Calculated properties

| crystal | case | theory | remark | ²⁷Al isotropic hyperfine coupling constant [MHz] | axial part b of the aluminum-27 hyperfine interaction (A∥ = A_iso + 2b) [MHz] |
|---|---|---|---|---|---|
| aluminum nitride | iron-for-aluminum substitution, charge 0, spin 5/2, about C3v symmetry, nucleus: Al with 4 N at 1.88 to 1.90 Å, 3.12 Å from the atom with the most spin, mean of 9 alike | PBEsol on HSE06 geometries | the isotropic part lacks core polarization | 3.96 | 0.75 |
| theta-alumina | hafnium–silicon defect pair (Hf_Al–Si_Al), charge -1, spin 1/2, on the Al site with 4 O at a mean 1.77 Å and the Al site with 6 O at a mean 1.93 Å, about Cs symmetry, nucleus: Al with 6 O at 1.82 to 2.03 Å, 4.59 Å from the atom with the most spin | DD-PBE0 on HSE06 geometries | the isotropic part lacks core polarization | 39.3 | 1.92 |